Calculated properties

Within DFT-r2SCAN, an O vacancy near the interface of amorphous HfO2 on amorphous InGa3Zn2O8 (5.5 Å into the amorphous HfO2 from interface 2, at a site bonded to 4 Hf) (remark: one site in one model; one charge is only metastable; the same calculation in HSE06 missed its lab check) is found to have an ε(+1/0) − E_VBM, a-InGa3Zn2O8 of 2.81 eV.
an O vacancy near the interface of amorphous Al2O3 on amorphous InGa3Zn2O8 (0.7 Å into the amorphous Al2O3 from interface 1) was studied in TASK (remark: one site in one model; one charge is only metastable; a lower structure may be missing; the same calculation in HSE06 missed its lab check), where its ε(+2/+1) − E_VBM, a-InGa3Zn2O8 equals 3.72 eV and its ε(+2/0) − E_VBM, a-InGa3Zn2O8 equals 3.24 eV.